Crystal & Symmetry & Functional & Result \\
\hline
Mg₂IrAl₃ & P6₃/mmc, no. 194 & r²SCAN & imaginary part of the interband dielectric function at 0.5 eV 58; imaginary part of the interband dielectric function at 0.75 eV 42; imaginary part of the interband dielectric function at 1 eV 28; imaginary part of the interband dielectric function at 1.25 eV 20; imaginary part of the interband dielectric function at 1.5 eV 18; imaginary part of the interband dielectric function at 2 eV 18 \\
EuAs₂O₆ & P-31m, no. 162 & r²SCAN & imaginary part of the interband dielectric function at 3 eV 0.13; imaginary part of the interband dielectric function at 5 eV 0.28 \\
SrPdZn & P-6m2, no. 187 & r²SCAN & imaginary part of the interband dielectric function at 0.5 eV 48; imaginary part of the interband dielectric function at 0.75 eV 16; imaginary part of the interband dielectric function at 1 eV 7.2; imaginary part of the interband dielectric function at 1.25 eV 12; imaginary part of the interband dielectric function at 1.5 eV 16; imaginary part of the interband dielectric function at 2 eV 12 \\
Au9In4 & P-43m & r²SCAN & imaginary part of the interband dielectric function at 0.5 eV 105; imaginary part of the interband dielectric function at 0.75 eV 119; imaginary part of the interband dielectric function at 1 eV 81; imaginary part of the interband dielectric function at 1.25 eV 50; imaginary part of the interband dielectric function at 1.5 eV 35; imaginary part of the interband dielectric function at 2 eV 18 \\